compound & symmetry & method & density of states within about 0.2 eV of the Fermi level [states/eV per atom] \\
\hline
W$_{2}$AlC & #194 & HSE & 0.410 \\
Ta2Ru2CN3 & Pmm2 & HSE & 0.299 \\
Sc$_{2}$AgGa & #123 & HSE & 0.569 \\
HfScAg8 & P4/m & r2SCAN+SOC & 0.230 \\